Simulation summary

At the GGA-PBEsol level, FeB4 (space group P63/mmc) shows a lattice parameter a of 2.854 Å and a cell parameter along the c axis of 9.944 Å.
At the rVV10 level, neutral lithium at an interstitial site in TeI4 (space group P-1) (30 atoms per supercell) shows a largest host-atom relaxation distance of 0.149 Å.